First-principles data

At the PET-MAD-S 1.6 (machine-learned potential) level, Y6WO12 [R-3] (-2.4% uniaxial strain along [0001]) shows an E_strain of 5.643 meV/atom and a uniaxial stress (+ tensile, − compressive) of -5.651 GPa.

According to DFT (r2SCAN), TaPd2 [Cmcm] (+1.6% biaxial strain in the (001) plane, other dimensions held) (remark: doubtful) has an E_strain of 12.86 meV/atom and a mean in-plane stress σ_∥ (positive = tensile) of 7.746 GPa.

According to N12, half-Heusler TaRhSn (+4.5% biaxial strain in the (001) plane) has an E_strain of 59.98 meV/atom and a mean in-plane stress σ_∥ (positive = tensile) of 10.92 GPa.

According to PET-OMat-S+D3(BJ) (machine-learned potential), MgZnGeS4 [I-4] (-2.4% uniaxial strain along [110]) has an E_strain of 2.622 meV/atom and a uniaxial stress (+ tensile, − compressive) of -1.669 GPa.

At the hybrid DFT (HSE06) level, ordered Si0.5Ge0.125Sn0.375 [Pmm2] (+1.6% biaxial strain in the (010) plane) shows an E_strain of 6.333 meV/atom and a mean in-plane stress σ_∥ (positive = tensile) of 2.412 GPa.

According to DFT (r2SCAN), Ta2O5 [Cmmm] (+3.6% biaxial strain in the (100) plane, other dimensions held) has an E_strain of 61.79 meV/atom and a mean in-plane stress σ_∥ (positive = tensile) of 18.23 GPa.

At the DFT (PBEsol) level, BaAl2O4 [C2] (-3.6% uniaxial strain along [001], other dimensions held) (remark: doubtful) shows an E_strain of 10.47 meV/atom.

At the r2SCAN+D4 level, CaIn2O4 [Cmcm] (+1% biaxial strain in the (100) plane) shows an E_strain of 2.584 meV/atom and a mean in-plane stress σ_∥ (positive = tensile) of 3.260 GPa.

At the OFR2 level, ScAlN2 [P3m1] (-1% biaxial strain in the (11-20) plane) shows an E_strain of 1.357 meV/atom and a mean in-plane stress σ_∥ (positive = tensile) of -2.353 GPa.

At the BLYP+D3(BJ) level, CaBi2O6 [P-31m] (-1% biaxial strain in the (0001) plane) shows an E_strain of 1.815 meV/atom and a mean in-plane stress σ_∥ (positive = tensile) of -1.941 GPa.

According to LAK, ordered In0.5Al0.5P [I-42d] (-3% biaxial strain in the (001) plane) has an E_strain of 16.70 meV/atom and a mean in-plane stress σ_∥ (positive = tensile) of -3.806 GPa.

According to PET-OMat-S+D3(BJ) (machine-learned potential), Mg2SnSiN4 [I-42m] (-4.5% uniaxial strain along [100]) has an E_strain of 6.962 meV/atom and a uniaxial stress (+ tensile, − compressive) of -3.859 GPa.